Simulation summary

PBE predicts that a (100)-oriented Ca$_2$Au$_2$Pb surface (space group No. 127) (3.9 Å slab) (remark: doubtful) has a DOS near E$_F$ (about ±0.2 eV) of 0.565 states/eV per atom.